K2PaNpO6 (Fm-3m); r2SCAN; valence band effective density of states Nv at room temperature 5.4e+19 cm^-3; VB1–VB2 splitting in the spin channel of the VBM 0.66 eV; energy distance to the opposite-spin VBM 1.70 eV